DFT results

Pt3Ga3Si4 (Im-3m) / r2SCAN / ΔE_f: -0.47 eV per atom
rhombohedral Al4C3 / HSE06 / ΔE_f: -0.18 eV per atom; vs expt.: formation enthalpy -215 kJ/mol (298 K)
Cu6PdPt (#225), spin-orbit: if heavy / the Boltzmann equation for a metal (on r²SCAN's electron-phonon coupling, with PBEsol's spin-orbit correction) / r2SCAN electron-phonon resistivity at room temperature, SOC-corrected where applicable: 4.20 μΩ·cm / phonon-limited resistivity at room temperature along the most conductive direction (r2SCAN, with any spin-orbit correction): 4.20 μΩ·cm / resistivity anisotropy ρ_max/ρ_min (r2SCAN, with any spin-orbit correction): 1.00 / conduction-electron mean free path at room temperature calculated with r2SCAN plus any correction for spin-orbit interaction: 25.6 nm / Drude scattering time τ at room temperature: 30.5 fs / electrical resistivity of a square nanowire 8 nm wide at room temperature (r2SCAN, with any SOC correction): 15.0 μΩ·cm
beta-Si3N4 (P63/m) / HSE06 / calculated E_gap: 5.79 eV; vs expt.: Si3N4 (γ, spinel, Fd-3m): band gap 5.05 eV
PbBi3 (P-3m1) / r²SCAN+rVV10 / volumetric mass density: 9.98 g/cm³ / energy above the convex hull of competing phases: 12 meV atom⁻¹ / E_coh per atom: 2.67 eV per atom / density of states at the Fermi energy: 0.10 per eV per atom
CuGaHg2S4 (#121) / HSE06 / calculated E_gap: 1.11 eV
FN2Nb2O (#2) / r2SCAN / compression modulus: 225 GPa
YbBe2P2 (P-3m1) / r²SCAN+rVV10 / compression modulus: 91 GPa
NaLiV2Mo2O12 (P-1) / r²SCAN+rVV10 / volumetric mass density: 3.98 g/cm³ / energy above the convex hull of competing phases: -6 meV atom⁻¹ / E_coh per atom: 5.63 eV per atom
(110) F5PdTl surface (#19) / r2SCAN / E_surf: 0.19 J/m²
ordered Mg2.5Zn0.5Sb2 (#156), temperature: 300, bands: hse06, carriers: electrons, doping: 19 / strained cells' stresses (r²SCAN) / longitudinal elastic constant supplied to AMSET: 77 GPa
SV (#59), temperature: 300, grain: 20 / Boltzmann equation in r²SCAN / average frequency-normalised phonon linewidth at room temperature (Boltzmann transport, r2SCAN): 0.93 % / wave-like tunneling fraction of the lattice thermal conductivity at room temperature from the Boltzmann transport equation with r2SCAN: 0.69 %